{"compound": "aqueous cleavage of the Ge-Si bond of Ge(OH)-Si at a corner of a ten-atom cage cut from silicon and capped with H, as on a (111) face, with Si elsewhere (a cluster model of SiGe) by HF2⁻", "system": "3 additional explicit water molecules, 1 M etchant, direct pathway without adduct formation", "method": "ωB97M-V/C-PCM//B3LYP-D4", "remark": "this method missed its lab check; the change with temperature is unreliable; a lower path may exist; ωB97M-V's barriers for Ge and SiGe are far above those from measured etch rates", "lg(k/s⁻¹) per bond from Eyring theory at 80 °C and c(etchant) = 1 mol/L": -11.3}